Simulation summary

Y3BiS6 [P21/m, No. 11] | DFT-r2SCAN (remark: has imaginary modes) | optical dielectric constant: 7.45 | optical index n: 2.73 | double refraction: 0.166 | normal-incidence reflectance below the band gap: 0.215 | electronic polarizability αe: 39.2 Å³ per formula unit | highest infrared-active longitudinal optical mode frequency: 349 cm^-1
Sr4PtTi3O12 [P4/m, No. 83] | DFT-r2SCAN | Sr root mean square displacement (1D RMSD) at 298 K: 0.083 Å | Pt root mean square displacement (1D RMSD) at 298 K: 0.045 Å | Ti root mean square displacement (1D RMSD) at 298 K: 0.066 Å | O root mean square displacement (1D RMSD) at 298 K: 0.091 Å
NaAlTe2 [I4/mcm, No. 140] | r2SCAN+rVV10 and r2SCAN | Fröhlich polaron constant α of conduction electrons: 1.23 | electron polaron binding energy: 25 meV | polaron-renormalized electron effective mass: 0.38 m_e | averaged LO-phonon energy ELO: 20 meV
Y3Al3Cr2O12 [Ia-3d, No. 230] | r2SCAN+U (remark: without LO-TO splitting) | highest phonon wavenumber at q = 0 (without LO–TO splitting): 845 cm^-1
Cu2MgRh4S8 [R-3m] | HSE06+SOC | undoped electrical conductivity over relaxation time at 600 K: 0.0019 ×10¹⁸ per Ω m s | undoped electrical conductivity over relaxation time at 900 K: 0.070 ×10¹⁸ per Ω m s
SrTa2N4 [Cmcm, No. 63] | DFT-r2SCAN (remark: has imaginary modes) | minimum phonon frequency (negative if imaginary): -197 cm^-1 | maximum phonon frequency: 880 cm^-1 | frequency of the uppermost LO branch as q → 0: 880 cm^-1
Rb2PdI2Br4 [I4/mmm] | r2SCAN and r2SCAN+rVV10 | optical dielectric constant: 9.98 | ionic dielectric constant ε_ion: 14.8 | optical index n: 3.16 | double refraction: 2.260 | normal-incidence reflectance below the band gap: 0.269 | electronic polarizability αe: 53.8 Å³ per formula unit
AgInS2 [R-3m, No. 166], holes in the valence band | HSE06+SOC | Seebeck coefficient S at T = 600 K and doping concentration 1e+18 cm⁻³: 742 μV/K | Seebeck coefficient S at T = 600 K and doping concentration 1e+19 cm⁻³: 546 μV/K | Seebeck coefficient S at T = 600 K and doping concentration 1e+20 cm⁻³: 348 μV/K | Seebeck coefficient S at T = 600 K and doping concentration 1e+21 cm⁻³: 158 μV/K